First-principles data

According to r2SCAN meta-GGA, Rh2Te (space group I4/mmm) has a shear modulus of 54.3 GPa and a Young's modulus of 147 GPa.

According to r2SCAN meta-GGA, SnTa2O6 (tin tantalum oxide) (space group Cm, monoclinic) has a shear modulus of 66 GPa and a Young's modulus of 153 GPa.

At the r2SCAN meta-GGA level, KCuS2 (potassium copper sulfide) (space group Cmcm, orthorhombic) shows a shear modulus of 8 GPa and a Young's modulus of 21 GPa.

At the r2SCAN+rVV10 level, Sb2Sc3Te (space group P6_3/mmc, hexagonal) shows a shear modulus of 43 GPa and a Young's modulus of 107 GPa.

At the r2SCAN+rVV10 level, CsRbBiSb (space group P212121) shows a shear modulus of 6 GPa and a Young's modulus of 15 GPa.

According to r2SCAN meta-GGA, Zr3Nb2Ge3 (zirconium niobium germanide) (space group P6_3/mcm, hexagonal) has a shear modulus of 71.9 GPa and a Young's modulus of 186 GPa.

At the r2SCAN+rVV10 level, KMo3Te3 (potassium molybdenum telluride) (space group P6_3/m, hexagonal) shows a shear modulus of 23 GPa and a Young's modulus of 56 GPa.

At the r2SCAN+rVV10 level, IInTe (space group P3m1, trigonal) shows a shear modulus of 9 GPa and a Young's modulus of 24 GPa.

At the r2SCAN+rVV10 level, In4WO5 (space group I4/m) shows a shear modulus of 54 GPa and a Young's modulus of 137 GPa.

According to r2SCAN+rVV10, InLiS4Si (space group Imma, orthorhombic) has a shear modulus of 38 GPa and a Young's modulus of 97 GPa.

At the r2SCAN meta-GGA level, KAg3Au2 intermetallic (space group P6/mmm, hexagonal) shows a shear modulus of 27 GPa and a Young's modulus of 72 GPa.

At the r2SCAN meta-GGA level, Y2ThRu6 intermetallic (space group C2/c, monoclinic) shows a shear modulus of 34 GPa and a Young's modulus of 96 GPa.

At the r2SCAN+rVV10 level, Sn2TeSe (space group P21/c) shows a shear modulus of 17 GPa and a Young's modulus of 42 GPa.

At the r2SCAN meta-GGA level, ScTc2 intermetallic (space group P6_3/mmc, hexagonal) shows a shear modulus of 36 GPa and a Young's modulus of 101 GPa.

According to r2SCAN+rVV10, GaBi intermetallic (space group P4/nmm, tetragonal) has a shear modulus of 10 GPa and a Young's modulus of 27 GPa.

According to r2SCAN meta-GGA, S2Sc3Si (space group Immm, orthorhombic) has a shear modulus of 66 GPa and a Young's modulus of 160 GPa.

At the r2SCAN+U level, fingerite (Cu11O26V6) shows a shear modulus of 43 GPa and a Young's modulus of 110 GPa.

At the r2SCAN meta-GGA level, NiO2 (space group Pnma) shows a shear modulus of 98 GPa and a Young's modulus of 247 GPa.

According to r2SCAN meta-GGA, RbNa2PO4 (space group Pmn21) has a shear modulus of 20 GPa and a Young's modulus of 52.9 GPa.

At the DFT (PBEsol) level, NiGe2 (nickel germanide) (space group Fm-3m, cubic) shows a shear modulus of 36 GPa and a Young's modulus of 97 GPa.

According to r2SCAN+rVV10, InGa2AlSb4 (space group I-42m) has a shear modulus of 30 GPa and a Young's modulus of 76 GPa.

According to r2SCAN+U, Ni2Cr2Ti2O9 (nickel chromium titanium oxide) (space group P-3c1, trigonal) has a shear modulus of 93 GPa and a Young's modulus of 245 GPa.

At the r2SCAN+rVV10 level, As2S2Te (space group C2, monoclinic) shows a shear modulus of 12 GPa and a Young's modulus of 31 GPa.

At the r2SCAN+rVV10 level, Ba2Sn intermetallic (space group Pnma, orthorhombic) shows a shear modulus of 12 GPa and a Young's modulus of 30 GPa.